DFT results

| Formula | Symmetry | System | Theory | Remark | Formation energy from the elements [eV atom⁻¹] | observed |
|---|---|---|---|---|---|---|
| monoclinic HfTiGe2Si2 | #5 | - | PET-OMat-S (machine-learned potential) | - | -0.4 | - |
| rhombohedral K4NaCl5 | #166 | - | DFT (PBE) | - | -1.9 | - |
| trigonal MgZn3O4 | #156 | - | MACE-MPA-0 (machine-learned potential) | - | -1.9 | - |
| tetragonal Sr2ZrTiO6 | #87 | - | MACE-MPA-0 (machine-learned potential) | - | -3.3 | - |
| TaVC | P3m1 | - | DFT (PBEsol) | - | -0.5 | - |
| orthorhombic Hf3Zr3Si2O16 | #22 | - | DFT (PBEsol) | - | -3.4 | - |
| tetragonal MnFePtNi9 | #99 | - | DFT (PBE) | - | -0.1 | - |
| Hf3VSe8 | C2/m | - | r²SCAN+rVV10 | doubtful | -1.3 | - |
| In2CS | R3m | - | DFT (PBE) | - | 0.2 | - |
| trigonal Ta2Nb2C3N | #156 | - | TPSS | doubtful: it includes the strain energy of another functional's geometry | -0.8 | - |
| InGa2Al3P6 | Cm | - | MACE-MPA-0+D3(BJ) (machine-learned potential) | - | -0.4 | - |
| BaSrZn2O2S2 | Amm2 | - | DFT (PBEsol) | - | -1.9 | - |
| monoclinic YTaSe6 | #6 | - | PBE+D3(BJ) | - | -0.9 | - |
| monoclinic InGaS3 | #8 | - | PBE+D3 | doubtful: it includes the strain energy of another functional's geometry | -0.7 | - |
| tetragonal BaAl4 | #139 | - | DFT (PBEsol) | - | -0.3 | formation enthalpy = -28 kcal/mol (298 K) |
| monoclinic WSTe | #6 | freestanding sheet, thickness 1 layer | PET-MAD-S 1.6 (machine-learned potential) | doubtful: it includes the strain energy of another functional's geometry | -0.4 | - |
| Td-WTe2 | - | - | PET-MAD-S 1.6 (machine-learned potential) | doubtful: it includes the strain energy of another functional's geometry | -0.1 | formation enthalpy = -38 kJ/mol (single crystal, 298.15 K, fluorine combustion calorimetry) |
| trigonal CaZn2As2 | #164 | - | PET-OMAD-S (machine-learned potential) | - | -0.7 | - |
| SrPbHfZrO6 | R3m | - | DFT (PBEsol) | - | -3.0 | - |
| cubic MgTiAgTl | #216 | - | r2SCAN meta-GGA | - | 0.1 | - |
| Ta2SSe3 | Pm | sheet, 1 layer | PET-MAD-S 1.6 (machine-learned potential) | doubtful: it includes the strain energy of another functional's geometry | -1.0 | - |
| orthorhombic InBAl2Sb3P | #38 | - | DFT (PBEsol) | - | 0.1 | - |
| PbRuO3 | I4/mcm | - | DFT (PBEsol) | - | -1.0 | - |
| Ni2AgTe4 | Fd-3m | - | LAK | doubtful: it includes the strain energy of another functional's geometry | -0.1 | - |
| hexagonal SiO2 | #182 | - | DFT (PBEsol) | - | -2.8 | SiO2 (phase not stated): formation enthalpy = -910.9 kJ/mol (298 K) |
| tetragonal Mg2ZnAs2P4 | #111 | - | DFT-LDA | - | 0.0 | - |
| tetragonal Fe3PtPd2 | #123 | - | DFT (PBEsol) | doubtful: it includes the strain energy of another functional's geometry | -0.1 | - |
| PdCdHgAl | Pm | - | DFT (PBEsol) | - | -0.3 | - |
| trigonal Co2Ta3Nb3S12 | #150 | - | RPBE | doubtful: it includes the strain energy of another functional's geometry | -0.9 | - |
| monoclinic Li2H4O2BrCl | #11 | - | PBE+D3 | - | -1.4 | - |
| orthorhombic Ti2ZrRuO8 | #71 | - | SevenNet-0 (machine-learned potential) | - | -2.6 | - |
| trigonal CrSeTe | #156 | freestanding sheet, thickness 1 layer | PET-OMat-S (machine-learned potential) | doubtful: it includes the strain energy of another functional's geometry | -0.3 | - |